DFT results

Task: estimate the ωB97X-D3(BJ) result for the reactant complex of the gas-phase ligand exchange NbCp(CO)4 + Al(CH3)3 → Nb(CH3)(CO)4 + Al(CH3)2Cp (S = 0).
Answer: r_Nb–C (bond cleaved in the reaction) 2.39 Å, Mayer bond index of the Nb-C bond that the reaction cleaves 1.79, r_Al–C (bond cleaved in the reaction) 1.96 Å, Mayer bond index of the Al-C bond that the reaction cleaves 1.07, Nb–C separation for the bond created by the reaction 5.42 Å and Mayer bond order of the Nb–C bond formed in the reaction 0.00

Q: What does ωB97X-D3(BJ) give for the transition state of the gas-phase protolysis NbH3Cp2 + HI → NbH3CpI + CpH (singlet path, step 2 of 2)?
A: The r_Nb–C (bond cleaved in the reaction) is 2.42 Å, the Mayer bond index of the Nb-C bond that the reaction cleaves is 1.38, the r_H–I (bond cleaved in the reaction) is 2.42 Å, the Mayer bond index of the H-I bond that the reaction cleaves is 0.17, the Nb–I separation for the bond created by the reaction is 3.65 Å and the Mayer bond order of the Nb–I bond formed in the reaction is 0.33.